HLE17 run on Pb2SSnSrTe3 (No. 6), -2% axial strain in the [100] direction finished: effective mass of electrons = 0.36 m_e
PBEsol run on CdN4SrTi2 (No. 99) (remark: doubtful: the gap is so narrow that the bands may be inverted) finished: effective mass of electrons = 0.37 m_e
GLLB-SC run on ordered MgPbS0.5Se1.5 (No. 156) finished: effective mass of electrons = 0.71 m_e
LDA run on C8H10BrNO (No. 2) finished: effective mass of electrons = 3.35 m_e
rev-vdW-DF2 run on Bi2CaS4 (No. 166) finished: effective mass of electrons = 0.27 m_e
HSE06 run on monoclinic Ga2S3 (Cc), +3.6% biaxial strain in the (001) plane finished: effective mass of electrons = 0.30 m_e
HSE06 run on K4Cu2AsSb (Amm2), -3% uniaxial strain along [100], other dimensions held finished: effective mass of electrons = 0.35 m_e
rVV10 run on C6H12N2S4 (No. 2) (remark: doubtful) finished: effective mass of electrons = 0.61 m_e
rVV10 run on CH4N2Se (No. 113), +2% equibiaxial strain in (001) (remark: doubtful) finished: effective mass of electrons = 1.75 m_e
r2SCAN run on Ag2Cl6LiP (No. 146) (remark: doubtful) finished: effective mass of electrons = 1.89 m_e
r2SCAN+rVV10 run on Fr2NiH4 (I4/mmm), on the lattice of Fr2PtH4 finished: effective mass of electrons = 0.50 m_e
PBEsol run on AlO6SbZn2 (No. 146), in the unit cell of ScZn2SbO6 finished: effective mass of electrons = 0.21 m_e
r2SCAN+D3(BJ) run on cyclododecasulfur (S), under an applied pressure of 6 GPa finished: effective mass of electrons = 0.44 m_e
r2SCAN run on Ca2H4Pd (No. 139) finished: effective mass of electrons = 0.24 m_e
PBEsol run on Ba3CaCo2O8 (P-3m1) (remark: not the ground state; doubtful: the gap is so narrow that the bands may be inverted) finished: effective mass of electrons = 2.19 m_e
LDA run on ZrSnSe2S2 (P-4) finished: effective mass of electrons = 0.72 m_e
PBEsol run on columbite-type O2Sn, (100) plane strained biaxially by -4.5%, remaining dimensions unchanged finished: effective mass of electrons = 0.22 m_e; vs experiment: unstrained O2Sn (P42/mnm): electron mass 0.3 m_e (density-of-states)
r2SCAN run on ordered AlSe0.5S0.5, 2D form finished: effective mass of electrons = 0.53 m_e
LDA run on BaBiLi (No. 194), sheared by +1.8% between the [0001] and [1-100] axes finished: effective mass of electrons = 0.07 m_e
r2SCAN+D3(BJ) run on As2S2Se (No. 166) (remark: doubtful) finished: effective mass of electrons = 0.19 m_e
HSE06 run on ordered ZrRhSb0.25As0.75 (No. 215), -2.25% axial strain in the [001] direction (remark: doubtful) finished: effective mass of electrons = 0.32 m_e
WC run on ordered Ba0.5Ca0.5ZrO3 (No. 38) finished: effective mass of electrons = 0.70 m_e
HSE06+D3 run on 3R-MoS2 (No. 160) (remark: doubtful) finished: effective mass of electrons = 0.60 m_e; vs experiment: MoS2 (P63/mmc): electron mass 0.85 m_e (approximate, electron-doped surface layer, density of order 1e13 cm-2, ARPES)
PBEsol run on Ba2Cl6Sr (No. 189), in the unit cell of Ba2SrBr6 finished: effective mass of electrons = 0.56 m_e
r2SCAN+rVV10 run on OPb (No. 129) finished: effective mass of electrons = 0.28 m_e
r2SCAN+D3(BJ) run on C8H26Al2N4 (No. 2), under an applied pressure of 1.5 GPa finished: effective mass of electrons = 1.05 m_e
SCAN+rVV10 run on Rb2TiWN4 (I-4), +2% biaxial strain in the (001) plane, other dimensions held finished: effective mass of electrons = 0.51 m_e
PBEsol run on ordered In0.4Ga0.6P0.8Sb0.2 (No. 8), -1.2% axial strain in the [010] direction finished: effective mass of electrons = 0.06 m_e
LDA run on GaNF (C2/m) finished: effective mass of electrons = 1.19 m_e
r2SCAN run on CdS (I-4m2), on the lattice of MnS finished: effective mass of electrons = 0.17 m_e; vs experiment: unstrained CdS (P63mc): electron mass 0.2 m_e (at Γ)
r2SCAN+rVV10 run on O3PdTe (No. 11) finished: effective mass of electrons = 0.64 m_e
rev-vdW-DF2 run on H2NTl (No. 11), +1% equibiaxial strain in (001) (remark: doubtful: a label or description may not fit the structure that was computed) finished: effective mass of electrons = 0.35 m_e